| formula | space group | method | remark | energy of mixing from BaPtSn and LaPtSn in the P-6m2 structure [meV/atom] |
|---|---|---|---|---|
| BaLa2Pt3Sn3 intermetallic | R32 | PBEsol | doubtful: the cell and its end members may not have kept one structure | 35.66 |